r2SCAN gives a Br interstitial in WN in #221 (most stable site, Br takes a site of N and pushes that atom out, Br next to 3 W and 7 N, host N/W displaced off the lattice sites) a lowest of the three local vibrational mode energies of Br (host atoms fixed) of 18 meV, an intermediate ħω of the three localized Br modes in a rigid host lattice of 25 meV and a ħω_max of the three Br modes (fixed host) of 42 meV.
r²SCAN ΔSCF predicts that Mg on Ga's site next to a vacancy of P in zinc-blende GaP in F-43m (charge +2, atom: Mg with 3 P at 2.41 Å, part of the defect) (remark: such values missed their lab check, which had only other elements; one k-point can split like atoms by about 0.3 eV; the frozen core may make Mg's shifts 10 to 20% too large) has a Mg 2p core-level shift with respect to Mg_Ga in the -1 charge state of 1.66 eV, an initial-state term of ΔE_B(Mg 2p) (reference: Mg on the Ga site, defect charge -1) of 1.61 eV and a Mg 2p XPS shift due to final-state effects (referenced to magnesium substituting for gallium in the -1 charge state) of 0.05 eV.
HSE06 predicts that C on B's site next to interstitial H in h-BN in P63/mmc (at the measured lattice, charge +1, spin 1/2, about C3v symmetry, nucleus: B with 3 N at 1.44 to 1.47 Å, 2.37 Å from the atom with the most spin, mean of 3 alike) (remark: this charge is never the stable one) has a C_Q(¹¹B) of 3.69 MHz, a nuclear quadrupole coupling asymmetry η of 0.18 and a Voronoi spin population of the atom of 0.003 electrons.
transition-state theory on rev-vdW-DF2//r²SCAN+rVV10 predicts that the reaction PH3(g) → PH2* + H* (dissociative adsorption; PH2 goes to the Al atom and H to the N atom) at two bonded surface atoms (bare Al and bare N) on pristine AlN(11-20) (A_cell = 1.07 nm²) (remark: r2SCAN+rVV10 missed its lab check on barriers) has a log10 reaction rate (s⁻¹ per free site, from the gas, 1 Torr, 1100 °C) of 2.4, a log10 reaction rate (s⁻¹ per free site, from the gas, 1 Torr, 1350 °C) of 2.6, a log10 reaction rate (s⁻¹ per free site, from the gas, 1 Torr, 1600 °C) of 2.8, a log10 of the first-order rate constant in s⁻¹ for barrier crossing from the adsorbed state at 1100 °C of 9.1, a log10 of the first-order rate constant in s⁻¹ for barrier crossing from the adsorbed state at 1350 °C of 9.8 and a log10 of the first-order rate constant in s⁻¹ for barrier crossing from the adsorbed state at 1600 °C of 10.2.
r2SCAN gives interstitial H near the GeO2/Ge(111) interface (bonded to 1 Ge (charge +1) or 1 Ge (charge -1), 2.9 Å into Ge from interface 1) (remark: one site in one model; the same calculation in HSE06 missed its lab check) a thermodynamic charge-state transition energy (0/-1) from the top of the germanium valence band of 0.14 eV.
PW6B95-D3(BJ)//ωB97X-D3(BJ) gives the exchange reaction TaH2Cl3(g) + SiH4(g) → TaH3Cl2(g) + SiH3Cl(g) (remark: not checked against measurements) an activation enthalpy ΔH‡ at 298 K for the singlet pathway from isolated reactants of 72.7 kJ mol⁻¹.
ωB97M-V//ωB97X-D3(BJ) predicts that the gas-phase dissociative ionization e⁻ + NbF5(OMe2) → NbF4(OMe2) + F⁺ + 2 e⁻ (remark: not checked against measurements) has an E_th (thermochemical, 0 K) of 22.77 eV.
binary-encounter-Bethe (BEB) theory on G0W0 levels//ωB97X-D3(BJ) gives gaseous B(allyl)Cl2 (name: (allyl)dichloroborane) (remark: not checked against measurements) an electron ionization (EI) cross-section peak energy of 71 eV.
optB88-vdW//rev-vdW-DF2 gives SiH3CH3 adsorbed on Ru/Si-terminated CsCl-type RuSi(110) precovered with 14.4 Si per nm² (slab cell with a surface area of 0.97 nm²) (remark: the same calculation in rev-vdW-DF2 missed its lab check on clean surfaces) an adsorbate binding energy (negative = attractive) of -0.37 eV.
r²SCAN-D4/SMD//B3LYP-D4 predicts that the aqueous cleavage of the Ti-N bond of Ti(OOH)(OH)2-NHTi(OH)3 (a cluster model of titanium nitride in peroxide) by acid hydrolysis with H3O⁺ (3 further explicit waters, etchant at 1 mol/L, hydrolysis) (remark: this method missed its lab check; the metal has fewer neighbors than in many solids, so may react far more easily than its film; the metal may hold too few waters; ωB97M-V's barriers on metals are below measured ones; forms with a further bridge, which can be much lower, were left out) has a largest free energy barrier at 25 °C measured from the reactants or any preceding minimum of 17.6 kJ mol⁻¹ and a lg(k/s⁻¹) per bond from Eyring theory at 25 °C and c(etchant) = 1 mol/L of 9.7.
HSE06 gives the Mg–Ga complex (Mg_{Si}–Ga_{Si}) in 4H-SiC in #186 (lowest-energy configuration for each charge state) (remark: not checked against measurements) a relaxation volume in charge state 0 of 11.9 Å3, a rate of change of formation energy with (001) in-plane biaxial tensile strain at charge 0 of -350 meV/%, a minimum ∂E_form/∂ε over orientations, uniaxial tension along [100] with lateral relaxation, charge state 0 of -140 meV/% and a highest slope of formation energy vs. tensile strain among defect orientations, uniaxial stress along [100], charge 0 of -135 meV/%.
DD-PBE0 on HSE06 geometries gives Al on Hf's site next to Sc on Hf's site in HfO2 in Pca21 (charge -1, spin 1/2, about C1 symmetry, nucleus: Sc with 7 O at 2.04 to 2.57 Å, part of the defect, 2.57 Å from the atom with the most spin) (remark: this charge is never the stable one; the electron may be partly the host's own) a Voronoi spin population of the atom of -0.002 electrons.